{"formula": "C6H4Br2O2Se", "sg": "Pc", "case": "at 0.5 GPa", "xc": "HSE06+D3(BJ)", "calculated smallest direct gap [eV]": 4.092}
{"formula": "cubic antiperovskite Ca3GeO", "sg": "Pm-3m", "case": "+1% biaxial strain in the (001) plane", "xc": "r2SCAN", "remark": "doubtful", "median energy of the optical transitions [eV]": 2.335}
{"formula": "orthorhombic Co1 Si1 Ti1", "sg": "Pnma, No. 62", "case": "-1.6% (001) biaxial strain", "xc": "r2SCAN", "longest distance from Co to its first shell of neighbours [Å]": 2.336, "strain normal to the (001) plane [%]": 1.340}
{"formula": "tetragonal titanium orthosilicate (TiSiO4)", "sg": "I41/a, No. 88", "xc": "QSGW", "calculated band gap [eV]": 5.2}
{"formula": "cubic Fe1 Pb1 Ru1 Zr1", "sg": "F-43m, No. 216", "xc": "SevenNet-0 (machine-learned potential)", "lowest optical phonon at the zone centre (negative if imaginary) [cm⁻¹]": 72.73}
{"formula": "tetragonal Fe1 Ga2 Ti2", "sg": "P4/mbm, No. 127", "case": "+1.5% (001) biaxial strain", "xc": "PBEsol", "volume [Å³/atom]": 15}
{"formula": "hexagonal Ni5 Si1", "sg": "P-62m, No. 189", "xc": "MACE-MPA-0 (machine-learned potential)", "elastic constant C44 [GPa]": 50.10, "Poisson's ratio (Hill average)": 0.359, "longitudinal speed of sound in a polycrystal [km/s]": 5.794, "transverse speed of sound in a polycrystal [km/s]": 2.715, "elastic Debye temperature [K]": 411.8}
{"formula": "Fe2CoNi", "sg": "P4/mmm", "case": "-3% biaxial strain in the (110) plane", "xc": "MACE-MPA-0 (machine-learned potential)", "energy relative to the unstrained cell [meV/atom]": 25.78, "mean in-plane stress, positive in tension [GPa]": -12.54}
{"formula": "monoclinic ordered Cu3VS2Te0.5Se1.5", "sg": "Cm, No. 8", "case": "-0.5% (001) biaxial strain", "xc": "r2SCAN", "hole mass (harmonic mean over directions) [m_e]": 0.576, "energy relative to the unstrained cell [meV/atom]": 0.338, "mean in-plane stress, positive in tension [GPa]": -0.385}
{"formula": "Pb3Zn4Te7", "sg": "Cm", "xc": "PBEsol", "hole mass (harmonic mean over directions) [m_e]": 0.560}
{"formula": "tetragonal Al5 Ir2 Ta1", "sg": "I4/mmm, No. 139", "xc": "PBEsol", "volume [Å³/atom]": 15}
{"formula": "Mg2Cd4Se5S", "sg": "P1", "case": "on the lattice of Mg2Hg4Se5S", "xc": "PBEsol", "hole mass (harmonic mean over directions) [m_e]": 0.325}
{"formula": "orthorhombic In2 Ir2 Mg1 Ni1 Zr3", "sg": "Amm2, No. 38", "xc": "mBEEF", "remark": "doubtful: it includes the strain energy of another functional's geometry", "energy of formation [eV/atom]": -0.7}
{"formula": "tetragonal Co4 Mo1 Nb5", "sg": "P4/mmm, No. 123", "case": "-1.5% (001) biaxial strain", "xc": "PET-OMat-S (machine-learned potential)", "remark": "doubtful: it relaxed to a cell whose proportions differ from the given one's by over 8%", "energy relative to the unstrained cell [meV/atom]": 4.494, "mean in-plane stress, positive in tension [GPa]": -3.175}
{"formula": "Ti8SnGeN4O2", "sg": "Imm2", "xc": "r2SCAN+D3(BJ)", "density of states within about 0.4 eV of the Fermi level [states/eV per atom]": 0.501}
{"formula": "orthorhombic Ba1 Cr2 O5", "sg": "Pmmn, No. 59", "xc": "PBEsol", "shear modulus (Hill average) [GPa]": 36.94, "Young's modulus (Hill average) [GPa]": 94.18, "largest spin moment on one atom [μB]": 1.468, "Poisson's ratio (Hill average)": 0.275, "longitudinal speed of sound in a polycrystal [km/s]": 4.954}